Calculated properties

r²SCAN+rVV10 predicts that tetragonal antiperovskite Li2OHCl has a formation enthalpy of -1.85 eV per atom. r²SCAN+U predicts that TcFe2MnO6 (P-1) has a formation enthalpy of -1.77 eV per atom. r2SCAN predicts that RhCr3N (Pm-3m) (without spin polarization) has a formation enthalpy of -0.08 eV per atom. r2SCAN gives Co2Fe2Ge (R-3m) a formation enthalpy of -0.13 eV per atom. r²SCAN+rVV10 predicts that TiMnNi2Be4 (I4/mmm) has a formation enthalpy of -0.28 eV per atom. r²SCAN0 gives CsB2F7 (P1) a formation enthalpy of -3.25 eV per atom. r2SCAN gives NbAs (I41md) a formation enthalpy of -0.79 eV per atom. r2SCAN gives anhydrous carnotite (VUKO6) a formation enthalpy of -2.92 eV per atom. PBE predicts that ThPbCl6 (F222) has a formation enthalpy of -1.82 eV per atom. r²SCAN+rVV10 predicts that Cd4RbAs3 (R-3m) has a formation enthalpy of -0.33 eV per atom. r²SCAN+U predicts that Mn2KO3 (Cmc21) has a formation enthalpy of -1.85 eV per atom. r2SCAN gives SrZn2 (P4332) a formation enthalpy of -0.23 eV per atom.